Simulation summary

barium azide (R-3m)
functional: DFT (r2SCAN)
static relative permittivity: 8
experimental value: Ba(N3)2 (P21/m): static permittivity = 7.7

LuSiS (P4/nmm)
functional: DFT (r2SCAN)
total magnetic moment per atom: 0.0 μ_B/atom